{"formula": "GaAl2PAs2", "sg": "P3m1", "xc": "GW (G0W0@PBE)", "calculated smallest direct gap [eV]": 2.324}
{"formula": "InBN2", "sg": "P3m1", "xc": "PBE0", "calculated smallest direct gap [eV]": 2.627}
{"formula": "ordered Cs0.5Li1.5S", "sg": "P-3m1", "case": "ε_biax = +1% in the (0001) plane", "xc": "GW (G0W0@LDA)", "calculated smallest direct gap [eV]": 4.631}
{"formula": "NaAgB2Se4", "sg": "I422", "xc": "DFT (PBEsol)", "calculated smallest direct gap [eV]": 1.038}